First-principles data

LaRuGe [P4/nmm]
functional: PBEsol+DMFT
largest local d moment surviving at long times in the paramagnet: 0.076 Bohr magnetons
largest unscreened (instantaneous) d-shell local moment: 1.480 Bohr magnetons
quasiparticle mass enhancement factor m*/mb: 1.056

Y₂FeIrGa₄ [Amm2], neutral Ir on the Y site (Ir_Y) (next to 2 Fe, 10 Ga, 3 Ir and 2 Y), supercell size: 32 atoms
functional: PBEsol+DMFT
remark: not the ground state
largest local d moment surviving at long times in the paramagnet: 1.727 Bohr magnetons
largest unscreened (instantaneous) d-shell local moment: 2.269 Bohr magnetons

Fe₂GaSi [P4/mmm]
functional: PBEsol+DMFT
largest local d moment surviving at long times in the paramagnet: 0.233 Bohr magnetons
largest unscreened (instantaneous) d-shell local moment: 1.630 Bohr magnetons

Cr₂Pd₉Sb [P4/mmm], neutral missing Cr atom (V_Cr), supercell size: 24 atoms
functional: PBEsol+DMFT
largest local d moment surviving at long times in the paramagnet: 4.316 Bohr magnetons
largest unscreened (instantaneous) d-shell local moment: 4.405 Bohr magnetons

TaNi [P4/nmm], (001)-oriented surface, film 5.8 angstroms in thickness
functional: PBEsol+DMFT
largest local d moment surviving at long times in the paramagnet: 0.054 Bohr magnetons
largest unscreened (instantaneous) d-shell local moment: 1.061 Bohr magnetons
quasiparticle mass enhancement factor m*/mb: 1.074

Co₄Ni₅ [I4/mmm], (100)-oriented surface, film 7.4 angstroms in thickness
functional: PBEsol+DMFT
largest local d moment surviving at long times in the paramagnet: 1.454 Bohr magnetons
largest unscreened (instantaneous) d-shell local moment: 1.840 Bohr magnetons
quasiparticle mass enhancement factor m*/mb: 3.070

Mo₂CrPdN [P4/mmm]
functional: PBEsol+DMFT
largest local d moment surviving at long times in the paramagnet: 1.578 Bohr magnetons
largest unscreened (instantaneous) d-shell local moment: 2.585 Bohr magnetons
quasiparticle mass enhancement factor m*/mb: 2.025

TiCoGa2 [Cmcm], (001) surface, 6.2 Å film
functional: PBEsol+DMFT
largest local d moment surviving at long times in the paramagnet: 0.242 Bohr magnetons
largest unscreened (instantaneous) d-shell local moment: 1.644 Bohr magnetons
quasiparticle mass enhancement factor m*/mb: 1.295